Simulation summary

r2SCAN+rVV10 predicts that diamond(111), with one H on each top C atom, after replacing 9.1 H per nm² by F (0.88 nm^2 surface supercell) (remark: from a provisional projection) has a mean ICOHP of the intact back bonds to C before the modification (surface C bonded to 1 F of the added atoms) of -10.78 eV and a mean ICOHP of the intact back bonds to C after the modification (surface C bonded to 1 F of the added atoms) of -10.91 eV.
r2SCAN+rVV10 predicts that H-capped 4H-SiC(0001) with 6.1 H per nm² swapped for I (one H on every top Si before exchange) (0.98 nm^2 surface supercell) (remark: from a provisional projection; on the hexagonally stacked one of this polytype's two terraces) has a mean ICOHP of the intact back bonds to C before the modification (surface Si bonded to 1 I of the added atoms) of -7.02 eV and a mean ICOHP of the intact back bonds to C after the modification (surface Si bonded to 1 I of the added atoms) of -7.04 eV.